| Formula | Symmetry | System | Functional | Remark | Result |
|---|---|---|---|---|---|
| the aqueous cleavage of the Si-O bond of Si-OH at a corner of the cage Si4O6, whose other corners bear H (a cluster model of SiO2) by water | - | 3 further explicit waters, in pure water, associative path | r2SCAN-D4/SMD//B3LYP-D4 | this method missed its lab check | ΔG‡(25 °C, largest rise from reactants or any earlier minimum) 36.3 kJ mol⁻¹; log₁₀(k_TST/s⁻¹) per bond (pure H₂O, 25 °C) 6.4 |
| 2H-MoS2 | P63/mmc | interstitial H, net spin 0 μB at charge +1 and 1 μB at charge 0 | HSE06 | one vibration describes it poorly; such barriers missed their lab check, and real ones can be far lower | classical hole capture barrier at charge 0 from the configuration coordinate diagram 0.10 eV |